1. CsKMoBr₆ in P312: r²SCAN+U+rVV10 shifted to the HSE06 gap direct-transition absorption coefficient α(589 nm) 10 per μm